DFT results

a NaP15(1 -1 1) slab in No. 2 (3 P termination above 3 P and 3 P, from the bulk band edges) was studied in r²SCAN+rVV10, where its ionization energy equals 5.59 eV.
A vacancy on the H sublattice (VH) in C6H4CsNO3 in No. 14 (at (0.43, 0.12, 0.7) on a 4e lattice site) was studied in r²SCAN+rVV10 with HSE06 band edges, where its (0/+) CTL above the VBM equals 0.98 eV, its (0/+) CTL below the CBM equals 2.80 eV, its (-/0) CTL above the VBM equals 2.88 eV and its (-/0) CTL below the CBM equals 0.89 eV.
An Al-for-Ge substitution (AlGe) in GeSeS in No. 14 (Δμ at the growth limit of lowest defect ΔH_f) was studied in r²SCAN+rVV10 with HSE06 band edges (remark: further charges may be stable), where its formation energy with the Fermi level at midgap equals 0.61 eV.
Within r²SCAN with HSE06 band edges, a native Hf interstitial (Hf_i) in ordered Hf0.875Zr0.125O2 in No. 1 is found to have a (3+/4+) CTL above the VBM of 3.91 eV, a (3+/4+) CTL below the CBM of 1.99 eV, a (0/+) CTL above the VBM of 4.32 eV and a (0/+) CTL below the CBM of 1.59 eV.
Within HSE06, a NbO2(1 0 0) slab in No. 88 (2 O termination above Nb, from the bulk band edges) is found to have an EA of 4.41 eV.
a CeIr2(1 1 1) slab in No. 227 (half a plane of Ir termination above Ce) was studied in r2SCAN, where its work function Φ equals 3.05 eV.
Within r²SCAN+U+rVV10, a C4H20MnN4O18V6(0 1 0) slab in No. 2 (O termination above H and OH2) is found to have an outward relaxation of surface O atoms relative to the slab center of 0.07 Å.
The (110) surface of ThMg2 in Fd-3m (ending in half a plane of Mg over ThMg) was studied in r2SCAN, where its outward relaxation of surface Mg atoms relative to the slab center equals -0.05 Å.
Within r2SCAN, a BaMg6Ag4(10-10) slab in No. 187 (half a plane of Ba termination above 2 Mg) is found to have a work function Φ of 2.61 eV.
a BaCoN3(1 1 -1) slab in No. 12 (N termination above N and N, from the bulk band edges) was studied in r2SCAN, where its ionization energy equals 3.22 eV.
Within HSE06, a P-for-S substitution (PS) in 1T-HfS2 in No. 164 is found to have a (-/0) CTL above the VBM of 0.60 eV and a (-/0) CTL below the CBM of 1.28 eV.
Within HSE06, the complex formed by H at an interstitial site and H at an interstitial site (H_i–H_i) in tetragonal SnO is found to have a total magnetization for charge state q = +2 of 0 μB and a total magnetization for charge state q = 0 of 0 μB.
A S-for-O substitution (SO) in C6H5K2NaO7 in No. 2 (2i site at (0.41, 0.09, 0.2)) was studied in r²SCAN+rVV10 with HSE06 band edges (remark: further charges may be stable), where its no-phonon line energy for electron trapping by the defect in charge state +1 equals 5.20 eV, its Franck-Condon shift d_FC for capture of an electron by a center of charge +1 equals 1.08 eV, its mean phonon energy ħω for electron capture at q = +1 equals 103 meV, its classical nonradiative multiphonon (NMP) barrier for electron capture in charge state +1 equals 3.92 eV, its PL peak position for radiative electron capture by the +1 charge state equals 4.12 eV and its emission bandwidth at room temperature for electron capture by a center of charge +1 equals 0.80 eV.
The (10-12) surface of CaZn2P2 in P-3m1 (ending in P over Zn, from the bulk band edges) was studied in r2SCAN, where its EA equals 3.41 eV.
A vacancy on the S sublattice (VS) in IrSiS in No. 14 was studied in r²SCAN with HSE06 band edges (remark: further charges may be stable), where its unpaired electron number in the q = +2 state equals 0.00, its unpaired electron number in the q = +1 state equals 1, its unpaired electron number in the q = 0 state equals 0.00 and its unpaired electron number in the q = -2 state equals 0.00.
Within r²SCAN with HSE06 band edges, Ga vacancy in luzonite Ga3AlAs4 in P-43m (in the growth that favours it most) (remark: further charges may be stable) is found to have a formation energy in the -3 charge state with the Fermi level at the valence band maximum of 5.02 eV.
C on N's site next to P on Si's site in beta-Si3N4 in P63/m was studied in r2SCAN (remark: some electrons of C_N–P_Si(-4) may be the host's own; C_N–P_Si(-4) may not be converged; some electrons of P_Si(-3) may be the host's own), where its pairing energy (energy cost of separating the pair) for (C_N–P_Si)⁴⁻ from C_N⁻ + P_Si³⁻ equals -1.21 eV.
ScGaO3 in No. 15 was studied in r2SCAN, where its calculated smallest direct band-gap energy E_g,dir equals 4.31 eV.
Interstitial H in Bi12GeO20 in I23 (in the growth that favours it most) was studied in r²SCAN with HSE06 band edges, where its formation energy in the +1 charge state with the Fermi level at the valence band maximum equals -1.55 eV and its formation energy in the -1 charge state with the Fermi level at the valence band maximum equals 4.24 eV.
The complex formed by an O-for-Se substitution and a Re-for-W substitution (OSe–ReW) in 2H-WSe2 was studied in r2SCAN, where its (0/+) CTL above the VBM equals 0.80 eV and its (-/0) CTL above the VBM equals 1.22 eV.
Within r2SCAN, a Cr2Al(1 0 1) slab in No. 139 (Cr termination above Al) is found to have a surface energy of 2.19 J/m^2.
Within HSE06, a Si-for-Ga substitution (SiGa) in monoclinic Ga2O3 is found to have a total magnetization for charge state q = +1 of 0 μB.
Within r²SCAN+rVV10, the (100) surface of Sr3GeO in Pnma (ending in 2 Sr over Ge, from the bulk band edges) is found to have an ionization energy of 1.86 eV.
Within r2SCAN, the (101) surface of UPtGe in Imm2 (ending in half a plane of Pt over 2 Ge) is found to have a work function Φ of 4.58 eV.